r²SCAN gives an O atom (bonded to 1 In, 1 Ga and 1 Zn; 2.16 Å from the defect) at an O vacancy holding one H (charge +1; as H on metal; the missing O was bonded to 2 In and 1 Ga; nearest metals Ga at 1.7 Å, In at 2.1 Å, Zn at 3.3 Å, In at 3.4 Å and In at 3.6 Å) in low-density amorphous InGaZnO₄ (4.75 g/cm³) (remark: such values missed their lab check; a learned potential made the glass; includes a lasting rearrangement of the glass) a C_Q (e²qQ/h) of ¹⁷O of 4.02 MHz and an EFG asymmetry parameter η of 0.63.